Calculated properties

crystal; symmetry; case; method; remark; result
Ir(111) slab, initially bare, with S surface coverage of 15.7 atoms per square nanometre; -; 0.76 nm^2 surface supercell; r2SCAN+rVV10; a rebuilt layer, which a real surface needn't reach; "average Bader charge of added S bonded to 4 Ir, at least one of which lies more than 0.6 Å above it -0.27 e; d_avg(S–Ir) for introduced S bound to 4 Ir (the highest of them more than 0.6 Å above that S) 2.319 Å"
InGaZnO4 quenched into the amorphous state at 270 K ps⁻¹; -; "Zn atom (bonded to 4 O; to 5 O without the defect; 2.47 Å from the defect) at interstitial H (charge -1; as a hydroxyl; nearest metals Zn at 2.5 Å, In at 2.5 Å, In at 2.7 Å, Zn at 2.7 Å and Zn at 2.8 Å)"; r²SCAN; "such values missed their lab check; a learned potential made the glass; the structure isn't a minimum in HSE06; it may ionize in a larger cell; metals trap two of the electrons, and in HSE06 such forms are almost never as stable as charge +1; includes a lasting rearrangement of the glass"; "zinc-67 quadrupolar coupling C_Q -17.0 MHz; quadrupole asymmetry parameter η 0.56"
the reaction Al(CH3)2* + CuCl* → Al(CH3)2Cl* + Cu* on Cu(111); -; -; optB88-vdW//rev-vdW-DF2; this method puts whole depositions too far uphill; reaction energy at infinite separation of the adsorbed species -0.22 eV
zinc-blende gallium monoarsenide; F-43m; P-on-Ga substitution, charge +1, spin 1/2, about C3v symmetry, nucleus: As with 4 Ga at 2.45 to 2.46 Å, 3.99 Å from the atom with the most spin, mean of 6 alike; HSE06; "the isotropic part lacks core polarization; in a test radical the isotropic part was over 25% off the all-electron value"; "smallest-magnitude principal value of the ⁷⁵As hyperfine tensor 40.5 MHz; ⁷⁵As principal hyperfine coupling constant of intermediate magnitude 41.9 MHz; principal HFCC A(⁷⁵As), greatest in magnitude 51.2 MHz"
amorphous In-Zn-O with In:Zn = 1:1; -; O atom (neighbours Zn at 2.01 Å (which has 4 O), Zn at 2.05 Å (4 O), In at 2.18 Å (6 O), In at 2.19 Å (6 O)), defect-free, melt-quenched sample 1; r2SCAN ΔSCF; "not checked against measurements; a learned potential made the glass"; O 1s XPS binding energy shift vs. the mean over O atoms in the defect-free film -0.24 eV
pristine Ru(0001); -; "F atom (bonded to Mo, and to Ru of the surface; F-Mo 1.98 Å, F-surface Ru 2.15 Å; one of 3 alike) of intact adsorbed MoF6, surface concentration Γ = 0.99 nm⁻²"; PBEsol ΔSCF on r2SCAN+rVV10 geometries; "its lab check passed, but had no case like this; at best metastable, as a reacted form is lower"; F 1s XPS peak position on a Fermi-referenced binding-energy scale calibrated with one measured line 684.07 eV
bare α-Al2O3(0001); -; ordered monolayer of the sulfonic acid C18H38O3S (R-SO3H → RSO3* + H*, R = octadecyl, H* on a surface anion), 5.11 molecules per nm², 1 per cell; BEEF-vdW on rev-vdW-DF2 geometries; "this kind of calculation missed its lab check; such changes were mostly too negative"; WF shift vs. uncoated substrate (flat-band vacuum-level step) -1.94 eV
amorphous SiO2 with 4.1 OH per nm², carrying the product of Ru(chd)(CO)3 → Ru(chd)(CO)2* + CO; -; reaction Ru(chd)(CO)2* + H2 → Ru(chd)(CO)(H2)* + CO (with the co-reactant's H-H bond parted), in-plane cell area 1.45 nm², pressure of the gas 10 Pa; transition-state theory on optB88-vdW//r2SCAN+rVV10; "not checked against measurements; a higher saddle may lie on the way; one patch of a glass that a learned potential made; the precursor's own reaction is doubtful; the slab has a lower form"; "log10(r_net / s⁻¹) per site at 150 °C, competing reactions neglected -13.4; log10(r_net / s⁻¹) per site at 250 °C, competing reactions neglected -10.2; log10(r_net / s⁻¹) per site at 350 °C, competing reactions neglected -8.1; log10(r_net / s⁻¹) per site at 450 °C, competing reactions neglected -6.5"
macedonite (lead(II) titanate); -; C interstitial; r2SCAN with HSE06 band edges; "a lower state may be missing; the host's gap is unsure"; "(+2/+4) CTL above the VBM 2.01 eV; (+2/+4) CTL below the CBM 1.04 eV; (0/+2) CTL above the VBM 2.04 eV; (0/+2) CTL below the CBM 1.02 eV; (-1/0) CTL above the VBM 2.14 eV; (-1/0) CTL below the CBM 0.91 eV"
single gas-phase pair of neutral Na and Cs atoms; -; ΔE = E_pair − ΣE_atom, lowest electronic state identified; scalar-relativistic Hartree-Fock; not checked against measurements; "E_int at R = 0.2 Å 10585.7 eV; E_int at R = 0.25 Å 6534.3 eV; E_int at R = 0.3 Å 4354.0 eV; E_int at R = 0.4 Å 2152.7 eV; E_int at R = 0.45 Å 1559.9 eV; E_int at R = 0.5 Å 1161.6 eV"
AlN in the flat-layer P6_3/mmc-type hexagonal structure (planarity imposed), 33.3% of cation sites occupied by Sc; -; lattice-matched in plane to wurtzite (0001), biaxially strained by -3%, one SQS supercell (Al32Sc16N48); GGA-PBEsol; not checked against measurements; "unit-cell parameter a 3.170 Å; unit-cell dimension along the c axis 4.607 Å"
Ag5 Sr1; P6/mmm; r2SCAN-relaxed structure; r2SCAN+SOC + Boltzmann transport with a constant mean free path; the same calculation in r2SCAN missed its lab check; "ordinary low-field Hall coefficient RH for B ∥ a at 295 K (negative for electrons) -1.56 ×10⁻¹⁰ m³/C; weak-field ordinary Hall constant at 295 K for a c-axis field (positive if hole-like) -3.13 ×10⁻¹⁰ m³/C; ordinary Hall coefficient R0 in the weak-field limit at 295 K, averaged over directions (negative for electron-like carriers) -2.08 ×10⁻¹⁰ m³/C"
the gas-phase reaction B(tBu)Cl2 → BHCl2 + Me2C=CH2; -; -; ωB97M(2)//PBE0-D3(BJ); not checked against measurements; molar enthalpy of reaction, Δ_rH_m, at 298 K 121.0 kJ/mol
Heusler MgNi2Sn; -; -; r2SCAN + Boltzmann transport; this method missed its lab check; "electron mean free path at 295 K, ρλ/ρph 9.68 nm; electronic mean free path at 295 K, weighted by contribution to the current 13.5 nm"
amorphous In-Ga-O with In:Ga = 1:2; -; "Ga atom (bonded to 5 O; 3.79 Å from the defect) at an O vacancy holding two H (charge 0; as two H on metals; the missing O was bonded to 4 Ga; nearest metals Ga at 1.6 Å, Ga at 2.1 Å, Ga at 2.3 Å, Ga at 2.3 Å and Ga at 3.2 Å)"; r²SCAN; "not checked against measurements; a learned potential made the glass; with the core hole its sign may differ"; "initial-state chemical shift of the Ga 1s binding energy from its mean in the defect-free film -0.07 eV; ΔEB(Ga 1s, initial state) with respect to the same site in the defect-free cell -0.05 eV"
Y-substituted β-Ga2O3 (C2/m, Y on Ga sites, Y/(Y+Ga) = 4.17 at.%, 1.6×10²¹ cm⁻³); -; periodic supercell, dopant charge state q = 0, site next to 6 O, undoped r2SCAN cell parameters, site point group m, SOC not included; TASK on r2SCAN geometries; not checked against measurements; "doping-induced valence band edge shift (aligned at the host cores) -0.022 eV; Bloch spectral weight of the VB edge 94 %; VBM weight on Y 0.4 %; dopant-induced CB edge shift (host-core reference) 0.142 eV; retained spectral weight at the conduction band minimum (CBM) 94 %; CBM weight on Y 0.8 %"
hydrogen-passivated silicon (110) surface outside the reaction site; -; reaction Ge2H6(g) → GeH3* + GeH3* (dissociative adsorption) at two top atoms that surface each other across a trough (bare Si and bare Si), periodic surface cell, 1.25 nm²; rev-vdW-DF2//r2SCAN+rVV10; not checked against measurements; "energy of adsorption before reaction, with negative values for bound states -0.50 eV; E(product) − E(separated reactants) -2.33 eV"
the reaction CCHCHCHCHO* + O* → CCHCHCHCO* + OH* on Rh(211); -; -; rev-vdW-DF2; not checked against measurements; reaction energy at infinite separation of the adsorbed species -0.40 eV
the aqueous cleavage of the Si-N bond of Si(NH2)3-NHSi(CH3)3 (a cluster model of SiCN) by water (helped by H3PO4); -; 3 further explicit waters, etchant at 1 mol/L, associative path; LC-ωPBE-D3(BJ)/SMD//B3LYP-D4; "this method missed its lab check; the vibrations don't confirm a saddle"; ΔG‡ of TS5 measured from the separated reactants (H-transfer step, 25 °C) -26.8 kJ/mol
the aqueous conversion of [TiO(H3SiO4)2(H2O)3] (distorted octahedral, singlet, ligand bound by 2 O, protonated at O ×6) to [Ti(H3SiO4)2(OH)2] (tetrahedral, singlet, ligand bound by 2 O, protonated at O ×6); -; "balanced by liquid water; ligand, in any protonation state: silicate"; PBE0-D3(BJ)/SMD//B3LYP-D4 with no outer waters; not checked against measurements; ΔG°(25 °C) -27.8 kJ/mol
amorphous In-Zn-O with In:Zn = 1:5; -; "Zn atom (neighbours O at 1.91, 1.96, 2.01 and 2.02 Å; nearest metal In at 2.86 Å; 4.79 Å from the defect) at an O vacancy (charge +1; the missing O was bonded to 4 Zn; nearest metals Zn at 1.8 Å, Zn at 2.1 Å, Zn at 2.3 Å, Zn at 2.6 Å and Zn at 3.6 Å)"; HSE06 on r2SCAN geometries; "a learned potential made the glass; it may ionize in a larger cell; this form is never the stable one in HSE06"; "s-projected atomic spin population (PAW sphere) 0.004 electrons; spin-up minus spin-down p occupancy of the atom's PAW sphere 0.003 electrons; on-site d spin population (PAW sphere) 0.001 electrons"
ordered Hf0.5Zr0.5O2; Pc; Ti-on-Hf substitution, polar orthorhombic phase, Hf and Zr in alternate (001) planes, charge +1, spin 1/2, about C1 symmetry, nucleus: Hf with 7 O at 2.09 to 2.24 Å, 2.13 Å from the atom with the most spin; HSE06; "hardly checked against measurements for such a metal; a lower, rearranged state exists; the isotropic part lacks core polarization"; "isotropic hyperfine coupling constant of ¹⁷⁷Hf -17.0 MHz; axial part (A∥ − A_iso)/2 of the ¹⁷⁷Hf hyperfine tensor -0.51 MHz"
amorphous InGaZnO_x (In/Ga/Zn molar ratio 10/1/1); -; "In atom (with a share of the trapped electrons; neighbours O at 2.09, 2.15, 2.34 and 2.37 Å; nearest metal Zn at 3.14 Å; 1.75 Å from the defect) at an O vacancy (charge 0; the missing O was bonded to 2 In and 1 Zn; nearest metals In at 1.7 Å, In at 1.9 Å, Zn at 2.1 Å, In at 3.4 Å and In at 3.5 Å)"; r²SCAN; "not checked against measurements; a learned potential made the glass; it may ionize in a larger cell; with the core hole its sign may differ"; "initial-state chemical shift of the In 1s binding energy from its mean in the defect-free film 0.01 eV; ΔEB(In 1s, initial state) with respect to the same site in the defect-free cell 0.51 eV"
HCl adsorbed at the bare (001) face of β-Mo2N; -; coverage 0.69 × 10¹⁴ cm⁻², molecular state; rev-vdW-DF2; "the same calculation in r2SCAN+rVV10 missed its lab check; the surface is metastable, as it has a lower form; at best metastable, as a reacted form is lower in r2SCAN+rVV10"; adsorption energy E_ads (negative = exothermic) -0.41 eV
amorphous Ga-Zn-O with Ga:Zn = 5:1; -; "Ga atom (neighbours O at 1.82, 1.83 and 1.89 Å; nearest metal Ga at 2.72 Å; 1.71 Å from the defect) with the most spin in its sphere at an O vacancy (charge +1; the missing O was bonded to 3 Ga; nearest metals Ga at 1.6 Å, Ga at 1.7 Å, Ga at 2.6 Å, Ga at 3.3 Å and Ga at 3.4 Å)"; r²SCAN; "a learned potential made the glass; the structure isn't a minimum in HSE06; this form is never the stable one in HSE06"; "s-projected atomic spin population (PAW sphere) 0.048 electrons; spin-up minus spin-down p occupancy of the atom's PAW sphere 0.086 electrons; on-site d spin population (PAW sphere) 0.011 electrons"
nickel monoaluminide; Pm-3m; Na-on-Ni substitution, Δμi ≤ 0 and vacancy E_f ≥ 0 as the only bounds on the rich limits, no limits from other compounds; r²SCAN; not checked against measurements; "solution energy of Na under Ni-rich conditions, relative to bulk Na 3.39 eV; solution energy of Na under Al-rich conditions, relative to bulk Na 2.33 eV"
gaseous Mo(OEt)6; -; -; PBE0-D3(BJ); -; "electric dipole moment 0.16 D; orbital energy of the HOMO -7.31 eV; theoretical HOMO-LUMO energy gap 5.04 eV; zero-point energy (ZPE) 1111.8 kJ/mol; absolute entropy at 298 K (standard state) 729 J/(mol K); harmonic frequency of the mode with the highest IR intensity 628 cm-1"
gas-phase reaction CH3CCC(CH3)O → CH3C(O)CCCH2 + H; -; -; a collision-limit estimate on ωB97M(2)//PBE0-D3(BJ) with Lindemann falloff; not checked against measurements; log10 of the upper limit to the rate constant in s⁻¹ at 300 °C in 100 Pa of N2 -18.1
bare Mo(110) surface; -; "MoO2Cl2 adsorbed on a full inhibitor layer of (dimethylamino)trimethylsilane (bound by SiMe3(NMe2) → SiC5H14N* + ½ H2; 2.0 per nm²), less one molecule per cell,, simulation cell cross-section 1.54 nm²"; transition-state theory on rev-vdW-DF2//r2SCAN+rVV10; "not checked against measurements; with estimated vibrations"; "Arrhenius E_des for intact molecular desorption at 400 °C 4.93 eV; 250 °C rate constant for desorption as the intact molecule, as log10(k/s⁻¹) -29.3; 400 °C rate constant for desorption as the intact molecule, as log10(k/s⁻¹) -18.7; 550 °C rate constant for desorption as the intact molecule, as log10(k/s⁻¹) -12.0"
bare W(110) surface; -; "reaction [C3H9O3Si]* + HfCp(NMe2)3 → NMe2* + [C3H9O3Si]Hf(C5H5)(NMe2)2* (HfCp(NMe2)3 = (cyclopentadienyl)tris(dimethylamido)hafnium) at a full inhibitor layer of trimethoxy(phenyl)silane (bound by SiPh(OMe)3 → SiC9H13O3* + ½ H2; 1.3 per nm²), in-plane cell area 1.48 nm², pressure of the gas 10 Pa"; transition-state theory on optB88-vdW//r2SCAN+rVV10; "not checked against measurements; a product has no bond to the surface, and might desorb; other bonds change too; with estimated vibrations"; "log10(r_net / s⁻¹) per site at 150 °C, competing reactions neglected -21.2; log10(r_net / s⁻¹) per site at 250 °C, competing reactions neglected -18.0; log10(r_net / s⁻¹) per site at 350 °C, competing reactions neglected -16.2"
metal-ferroelectric-metal stack of (001)-oriented Pca2_1 Hf0.5Zr0.5O2 and Si-terminated MoSi2(001) at zero bias; -; 8 cation planes thick, ordered alloy, tetragonal MoSi2 strained to fit the film, abrupt single-domain model, polarization counted from cubic fluorite; spin-polarized r2SCAN+rVV10 on geometries relaxed without spin; the same calculation in HSE06 missed its lab check; "n-type Schottky barrier with polarisation pointing away from the interface 1.53 eV; n-type SBH (polarization into the interface) 2.23 eV; hole barrier height for polarization directed away from the interface 3.10 eV; p-type SBH (polarization into the interface) 2.40 eV"
gaseous SiBr2I2; -; name: dibromodiiodosilane; B2GP-PLYP-D3(BJ)//ωB97X-D3(BJ); -; ionisation energy (vertical) 9.49 eV